DFT results

At the PBEsol ΔSCF on r²SCAN+rVV10 geometries level, a surface Ru atom (bonded to H, 6 Al and 4 Ru; level with the adsorbate-free surface's top heavy atom) beside reacted dicobalt hexacarbonyl tert-butylacetylene (split into C10H9Co2O4 (on Al and Ru), 2 × CO (on Ru) and H (on Ru)) on bare RuAl (110) substrate (areal coverage of 1.00 per square nanometer) (remark: its lab check passed, but had no case like this; other products may be lower) shows a Ru 3d5/2 chemical shift referenced to the substrate's own Ru 3d5/2 line of -0.10 eV.